Computed values

trigonal KLiBe₂Sb₂ (space group P3̄m1, no. 164), same cell size and shape as KLiBe₂As₂ by DFT (r2SCAN) => density of states N(E) averaged over approximately EF ± 0.2 eV 0.072 states/eV per atom